Computed values

When La3ThPSe5 (Pmn21) is calculated with r²SCAN+rVV10, the average volume per atom is 27 Å³/atom.
When MnO3Pb (Fd-3m) is calculated with r2SCAN meta-GGA, the mass density is 8.39 g/cm³, the signed distance to the hull of all other phases (positive above) is 175 meV/atom, the cohesive energy per atom is 4.51 eV/atom and the electronic DOS g(EF) is 0.57 per eV per atom.
When MgNi2Sb (Fm-3m) is calculated with GGA-PBE, the total magnetic moment per atom is 0.0 μB/atom.
When CaO4ScY (Imma) is calculated with GGA-PBE, the ΔHf is -3.4 eV/atom.
When F3LiSn (R-3) is calculated with HSE06+D3, the total magnetic moment per atom is 0.0 μB/atom.
We ran HSE06 hybrid DFT on AuF4Li (P21/c) and found that its theoretical lowest direct bandgap is 4.40 eV.
When chalcopyrite P2SnZn (I-42d) is calculated with r2SCAN meta-GGA, the average volume per atom is 23 Å³/atom.
When CrO2 (I-42d) is calculated with r²SCAN+U, the largest atomic magnetic moment is 1.65 μ_B, the net magnetization is 0.46 T, the Fermi-level spin polarization magnitude is 100 % and the min(E_non-FM) − EFM is 22.2 meV per magnetic atom. When CrO2 (P42/mnm) is measured, the saturation magnetisation is 0.647 T (298 K).